{"compound": "Hg3BeS4", "space_group": "R-3", "method": "r2SCAN+rVV10", "heat of formation [eV per atom]": -0.37}
{"compound": "P2O2Te", "space_group": "P1", "method": "r2SCAN+rVV10", "volume per atom [Å³/atom]": 19.4}
{"compound": "orthorhombic AsCrFMn", "space_group": "Pmmn", "method": "r2SCAN+rVV10", "density ρ [g/cm^3]": 5.19, "energy relative to competing phases [meV/atom]": 185, "crystal binding energy relative to isolated atoms [eV per atom]": 3.92, "Fermi-level density of states [per eV per atom]": 0.31}
{"compound": "cubic BiPt3O4 (bismuth platinum oxide)", "space_group": "Pm-3n", "method": "PBEsol", "net magnetization [μB per atom]": 0.00}
{"compound": "monoclinic Ag2C2F12FeO4Sb(101)", "space_group": "Cm", "method": "r2SCAN+rVV10", "remark": "may be polar", "surface energy [J/m²]": 0.33}
{"compound": "triclinic ZrNbWN5 (zirconium niobium tungsten nitride)", "space_group": "P-1", "method": "r²SCAN", "calculated Eg [eV]": 1.68}
{"compound": "Y2Si5", "space_group": "P1", "method": "r²SCAN", "density ρ [g/cm^3]": 3.82, "energy relative to competing phases [meV/atom]": 47, "crystal binding energy relative to isolated atoms [eV per atom]": 5.02, "Fermi-level density of states [per eV per atom]": 0.22}
{"compound": "orthorhombic SrCd2O3 (strontium cadmium oxide)", "space_group": "Cmcm", "method": "HSE06", "calculated smallest direct band-gap energy Eg,dir [eV]": 2.61}
{"compound": "tetragonal Mn2SiTe4", "space_group": "P-4m2", "method": "r2SCAN+rVV10", "K0 [GPa]": 22}
{"compound": "rhombohedral BrMg2N", "space_group": "R-3m", "method": "r²SCAN", "net magnetization [μB per atom]": 0.00}
{"compound": "orthorhombic MnTcO3 (manganese technetium oxide)", "space_group": "Pnma", "method": "r2SCAN+U", "K0 [GPa]": 203}
{"compound": "Al2BiSb", "space_group": "P-4m2", "method": "r2SCAN+rVV10", "calculated Eg [eV]": 0.63}
{"compound": "ScGaO", "space_group": "P-1", "method": "r²SCAN", "net magnetization [μB per atom]": 0.00}
{"compound": "ZnTiN2", "space_group": "Cm", "method": "r²SCAN", "calculated smallest direct band-gap energy Eg,dir [eV]": 1.58}
{"compound": "tetragonal V3Tc2O10 (vanadium technetium oxide)", "space_group": "P42/mnm", "method": "r2SCAN+U", "energy of the lowest non-ferromagnetic order relative to the ferromagnetic state [meV per magnetic atom]": -9}
{"compound": "tetragonal Eu3Dy2Si3 (europium dysprosium silicide)", "space_group": "P4/mbm", "method": "r²SCAN", "remark": "4f moments left out; the magnetic order is undecided", "maximum local moment m_max [μB]": 7.01, "saturation magnetisation μ_0M_s [T]": 1.18, "unsigned degree of spin polarisation at EF [%]": 57, "energy of the lowest non-ferromagnetic order relative to the ferromagnetic state [meV per magnetic atom]": 3}
{"compound": "rhombohedral Li4Co3CrO8 (lithium cobalt chromium oxide)", "space_group": "R-3m", "method": "r2SCAN+U", "density ρ [g/cm^3]": 4.90, "energy relative to competing phases [meV/atom]": 4}
{"compound": "monoclinic FO4Sn2V", "space_group": "P21/c", "method": "r2SCAN+rVV10", "remark": "the magnetic order is undecided", "maximum local moment m_max [μB]": 1.53, "saturation magnetisation μ_0M_s [T]": 0.00, "unsigned degree of spin polarisation at EF [%]": 74, "energy of the lowest non-ferromagnetic order relative to the ferromagnetic state [meV per magnetic atom]": 0.0}
{"compound": "orthorhombic K2SnN2 (potassium tin nitride)", "space_group": "Ibam", "method": "the learned potential PET-MAD, at its own relaxed structure and not DFT's", "V0 (MLIP-relaxed structure) [Å³/atom]": 20.26, "MLIP formation energy (MLIP-relaxed structures) [eV per atom]": -0.021, "formation energy with respect to competing phases, with relaxations and energies from the same ML interatomic potential [meV/atom]": 274}
{"compound": "cubic Ti-Mo compound TiMo(110)", "space_group": "Pm-3m", "method": "r²SCAN", "surface energy [J/m²]": 2.22}
{"compound": "tetragonal Cu3SiTe", "space_group": "I4/mmm", "method": "r2SCAN+rVV10", "calculated Eg [eV]": 0.00}
{"compound": "tetragonal SrW5Ge3 (strontium tungsten germanide)", "space_group": "P4/mmm", "method": "r²SCAN", "density ρ [g/cm^3]": 12.79, "energy relative to competing phases [meV/atom]": 329, "crystal binding energy relative to isolated atoms [eV per atom]": 5.78, "Fermi-level density of states [per eV per atom]": 0.52}
{"compound": "monoclinic HLi2Mo4N3O5", "space_group": "C2/m", "method": "r2SCANh", "heat of formation [eV per atom]": -1.46}
{"compound": "ZrTiO4", "space_group": "C2/c", "method": "r²SCAN", "heat of formation [eV per atom]": -3.54, "experimental value": "ZrTiO4 (Pbcn): formation enthalpy -2024.1 kJ/mol (298 K)"}